DFT results

Compound & Case & Method & Remark & Result \\
\hline
reaction Ru(acac)2(CO)2* + H* → Ru(acac)(CO)2* + Hacac* on Ru(0001) & Hacac: acetylacetone (enol), acac: acetylacetonate & RPBE//rev-vdW-DF2 & this method puts whole depositions too far uphill & surface reaction energy ΔE, each adsorbate in its own cell -0.40 eV \\
the reaction acac* + N2H4* → Hacac* + NH2NH* on Mo(111) & Hacac: acetylacetone (enol), acac: acetylacetonate & optB88-vdW//rev-vdW-DF2 & not checked against measurements & surface reaction energy ΔE, each adsorbate in its own cell -0.07 eV \\
the reaction CH3C(O)NCH* + O* → CH3C(O)NC* + OH* on Cu(111) & - & optB88-vdW//rev-vdW-DF2 & not checked against measurements & surface reaction energy ΔE, each adsorbate in its own cell -0.51 eV \\
H-covered Si(100)-(2×1) at 1 ML (one H per dimer atom) & reaction Si-H* + MoOCl4 → Si-MoOCl3* + HCl (ligand exchange on a hydrogen-ended surface), 1.18 nm² cell & r2SCAN+rVV10 & not checked against measurements & ΔE$_{rxn}$ from the separated reactants to the separated products 0.05 eV; reaction energy ΔE, separated reactants → separated products, at the most favorable site found -0.04 eV; E$_{rxn}$ with the gaseous product still adsorbed, relative to the separated reactants -0.09 eV; desorption energy of the gaseous product 0.14 eV \\
Al(CH$_{3}$)ClF(ads) → Al(CH$_{3}$)Cl(ads) + F(ads) on IrAl(110) with mixed Al/Ir termination & - & rev-vdW-DF2 & this method puts whole depositions too far uphill & surface reaction energy ΔE, each adsorbate in its own cell 0.81 eV \\
the reaction CH3CO* → CH3C* + O* on Ir(111) & - & optB88-vdW//rev-vdW-DF2 & not checked against measurements & surface reaction energy ΔE, each adsorbate in its own cell -0.13 eV \\
amorphous SiO2 with 4.1 OH per nm² & reaction Mo(cht)(CO)3 → Mo(cht)(CO)2* + CO (Mo(cht)(CO)3 = tricarbonyl(cycloheptatriene)molybdenum) at a full inhibitor layer of butylphosphonic acid (bound by BuPO3H2 + OH* → PC4H10O3* + H2O; 3.4 per nm²), less one molecule per cell,, 1.45 nm² cell & HSE06-D3(BJ)//r2SCAN+rVV10 & not checked against measurements; a spectator ligand has slipped on or left its metal; one patch of a glass that a learned potential made; the slab has a lower form & E(adsorbed products) − E(separated reactants) 1.15 eV; ΔE$_{rxn}$ (separated reactants → separated products) 1.32 eV \\
reaction Ti(N(CH3)2)(Cp)* → Ti(Cp)* + N(CH3)2* on Si-terminated C49-TiSi2(021) (axes a < c < b) & - & optB88-vdW//rev-vdW-DF2 & this method puts whole depositions too far uphill & surface reaction energy ΔE, each adsorbate in its own cell -0.81 eV \\
Ta(C$_{2}$H$_{4}$)F$_{4}$* → TaF$_{4}$* + C$_{2}$H$_{4}$* on Al-terminated Al$_{3}$Ta(110) & - & RPBE//rev-vdW-DF2 & this method puts whole depositions too far uphill & surface reaction energy ΔE, each adsorbate in its own cell 0.33 eV \\
reaction hfac* + O* → CF3C(O)CC(CF3)O* + OH* on Rh(111) & hfac: hexafluoroacetylacetonate & RPBE//rev-vdW-DF2 & not checked against measurements & surface reaction energy ΔE, each adsorbate in its own cell 0.15 eV \\
amorphous Si$_{3}$N$_{4}$ with 4.3×10¹⁴ cm⁻² NH$_{2}$ and 4.3×10¹⁴ cm⁻² NH & reaction N-[C3H7Cl2Si]* + MoO2Cl2 → N-MoOCl2(O[C3H7Cl2Si])* at a full inhibitor layer of trichloro(propyl)silane (bound by Si(nPr)Cl3 + H* → SiC3H7Cl2* + HCl; 2.6 per nm²), less one molecule per cell,, 1.16 nm² cell & rev-vdW-DF2//r2SCAN+rVV10 & not checked against measurements; its edge-sharing tetrahedra may be unusually reactive; one patch of a glass that a learned potential made; the slab has a lower form & E(adsorbed products) − E(separated reactants) -0.34 eV \\
Al(C$_{2}$H$_{5}$)$_{3}$* + RhCl(CO)$_{2}$* -> Al(C$_{2}$H$_{5}$)$_{3}$Cl* + Rh(CO)$_{2}$* on Al/Rh-terminated RhAl (110) & - & rev-vdW-DF2 & this method puts whole depositions too far uphill & surface reaction energy ΔE, each adsorbate in its own cell -0.12 eV \\